DFT results

We ran r²SCAN+U on Rb2NaCeCl6 (space group No. 225) and found that its site-projected magnetic moment of Ce is 0.99 μB.

When Ba3MgRhO6 (space group No. 167) is calculated with r²SCAN, the site-projected magnetic moment of Rh is 0.54 μB.

We ran r²SCAN+U+rVV10 on Mn3I7Br (space group No. 156) and found that its site-projected magnetic moment of Mn is 4.43 μB and its site-projected magnetic moment of Br is 0.06 μB.

We ran r²SCAN on Ba12Pd6In (space group No. 204) and found that its site-projected magnetic moment of Ba is 0.04 μB and its site-projected magnetic moment of In is 0.22 μB.

When MgMnPd6 (space group No. 107) is calculated with r²SCAN, the site-projected magnetic moment of Mn is 4.20 μB.

When Tl4MnPu3O12 (space group No. 229) is calculated with r²SCAN+U, the site-projected magnetic moment of Mn is 4.30 μB and the site-projected magnetic moment of Pu is 2.15 μB.

When Fe3Ni2Rh (space group Cmmm) is calculated with r²SCAN, the site-projected magnetic moment of Rh is 0.64 μB.

We ran r²SCAN on KAgRhF6 (space group P312) and found that its site-projected magnetic moment of Ag is 0.10 μB, its site-projected magnetic moment of Rh is 0.51 μB and its site-projected magnetic moment of F is 0.04 μB.

We ran r²SCAN on Cr2Co3Ir3 (space group No. 187) and found that its site-projected magnetic moment of Co is 1.92 μB and its site-projected magnetic moment of Ir is 0.51 μB.

We ran r²SCAN+U on Rb2LiNiF6 (space group I4/mmm) and found that its site-projected magnetic moment of Ni is 0.93 μB.

We ran r²SCAN on Y5Ge2Bi (space group I4/mcm) and found that its site-projected magnetic moment of Ge is -0.04 μB and its site-projected magnetic moment of Bi is -0.05 μB.

We ran r²SCAN+U on AmWO4 (space group C2/c) and found that its site-projected magnetic moment of Am is 5.53 μB and its site-projected magnetic moment of W is 0.40 μB.

We ran r²SCAN+rVV10 on C9H11MnN9O2 (space group No. 15) and found that its site-projected magnetic moment of Mn is 4.24 μB.

When KTl2PuF6 (space group No. 2) is calculated with r²SCAN+U, the site-projected magnetic moment of Pu is 4.36 μB.

We ran r²SCAN on Ag3Zn4F12 (space group Im-3) and found that its site-projected magnetic moment of Ag is 0.23 μB.

We ran r²SCAN on Tl2Cu2MnS4 (space group No. 12) and found that its site-projected magnetic moment of Mn is 3.72 μB.

When Na5EuNbP4 (space group No. 9) is calculated with r²SCAN, the site-projected magnetic moment of Eu is 6.78 μB and the site-projected magnetic moment of Nb is 0.06 μB.

We ran r²SCAN on CaZrCo4P4 (space group No. 123) and found that its site-projected magnetic moment of Zr is 0.04 μB and its site-projected magnetic moment of Co is 0.77 μB.

When ordered Zr0.5Ti0.5Au2 (space group No. 123) is calculated with r²SCAN, the site-projected magnetic moment of Zr is -0.23 μB and the site-projected magnetic moment of Ti is 0.64 μB.

We ran r²SCAN on Fe3Pd4Au (space group No. 51) and found that its site-projected magnetic moment of Au is 0.07 μB.

When MnTeI (space group No. 59) is calculated with r²SCAN+rVV10, the site-projected magnetic moment of Mn is 4.11 μB and the site-projected magnetic moment of Te is -0.19 μB.

We ran r²SCAN+rVV10 on K3Cr3TaSe8 (space group No. 166) and found that its site-projected magnetic moment of Cr is 3.04 μB and its site-projected magnetic moment of Ta is 0.51 μB.

We ran r²SCAN on HfTiP (space group No. 62) and found that its site-projected magnetic moment of Ti is 0.13 μB.

When Na3Mn2USe6 (space group No. 12) is calculated with r²SCAN, the site-projected magnetic moment of Mn is 4.42 μB and the site-projected magnetic moment of U is 1.54 μB.

We ran r²SCAN on AgNb14O36 (space group No. 71) and found that its site-projected magnetic moment of Ag is 0.33 μB.

When KLiMoCl6 (space group No. 9) is calculated with r²SCAN+U+rVV10, the site-projected magnetic moment of Mo is 1.44 μB.

When TaVSi (space group No. 189) is calculated with r²SCAN, the site-projected magnetic moment of Ta is -0.12 μB and the site-projected magnetic moment of V is 1.16 μB.

When Ta2Fe7 (space group Fmmm) is calculated with r²SCAN, the site-projected magnetic moment of Ta is -0.53 μB.

When RhV3S8 (space group No. 5) is calculated with r²SCAN+rVV10, the site-projected magnetic moment of Rh is -0.05 μB.

We ran r²SCAN+U on CaMn2PuO6 (space group Cm) and found that its site-projected magnetic moment of Mn is 3.30 μB and its site-projected magnetic moment of Pu is 4.05 μB.

We ran r²SCAN on V2MoCo (space group P4/mmm) and found that its site-projected magnetic moment of Mo is -0.05 μB and its site-projected magnetic moment of Co is 1.48 μB.

We ran r²SCAN+rVV10 on LuCoI (space group P-3m1) and found that its site-projected magnetic moment of Lu is -0.12 μB and its site-projected magnetic moment of Co is 1.57 μB.